DFT results

## initially bare NiSi(010), in the setting Pnma, whose b is the shortest axis, after adsorbing 0.9 I per nm², 1.13 nm² cell
r2SCAN+rVV10 results
remark: from a provisional projection; the starting surface has a lower form
mean I-Si ICOHP (added I bonded to 1 Si): -4.91 eV
mean I-Si bond order ICOBI (added I bonded to 1 Si): 0.84

## Si(100)-(2×1), with one H on each dimer atom, after replacing 1.7 H per nm² by I, 1.18 nm² cell
r2SCAN+rVV10 results
remark: from a provisional projection
mean I-Si ICOHP (added I bonded to 1 Si): -5.31 eV
mean I-Si bond order ICOBI (added I bonded to 1 Si): 0.93